First-principles data

HSE06+D3(BJ) run on HfAuCl6 (P-1) finished: DOS near E_F (about ±0.2 eV) = 0.537 states/eV per atom